Computed values

TaNb6Co6 (R-3m), (10-11) surface, 8.4 Å film by DFT-PBEsol => mean distance to the nearest neighbour 2.482 Å, distance between the film's outermost nuclei 7.501 Å, shortest distance between two atoms 2.351 Å
Ni4Pt4Co(100) slab (I4/mmm, No. 139), 4.0 Å film by DFT-r2SCAN => mean distance to the nearest neighbour 2.495 Å, distance between the film's outermost nuclei 2.567 Å, shortest distance between two atoms 2.266 Å
AlTa3, thin (010)-oriented layer, about 10 Å thick (on the ordered crystal's own axes), with Ga for the outermost Al by DFT-PBEsol => mean distance to the nearest neighbour 2.737 Å, height between the outermost atoms 7.112 Å, distance from a replaced site to the nearest atom of the rest of the film 2.795 Å
ZrMoGe (Pnma), (010) surface, 5.3 Å film by DFT-r2SCAN => mean distance to the nearest neighbour 2.609 Å, distance between the film's outermost nuclei 3.985 Å, shortest distance between two atoms 2.503 Å
GeRhTe3 (R-3), sheet, 3 layers by HSE06+D3 => mean distance to the nearest neighbour 2.566 Å, height between the outermost atoms 16.82 Å, mean spacing of the layers 6.781 Å
Bi2Ag2Sr(100) slab (P4/nmm, No. 129), 7.1 Å film by DFT-r2SCAN => mean distance to the nearest neighbour 2.971 Å, distance between the film's outermost nuclei 5.502 Å, shortest distance between two atoms 2.800 Å
B4PAs2Sb(010) slab (Cm, No. 8), 6.8 Å film by DFT-r2SCAN => mean distance to the nearest neighbour 2.002 Å, distance between the film's outermost nuclei 5.826 Å, shortest distance between two atoms 1.899 Å
Pt2Sn2TiSe10 (C2/m, No. 12), nanosheet, 1 layer by r²SCAN+D3(BJ) => mean distance to the nearest neighbour 2.558 Å, height between the outermost atoms 3.183 Å, lattice constant a 3.724 Å, lattice constant b 32.19 Å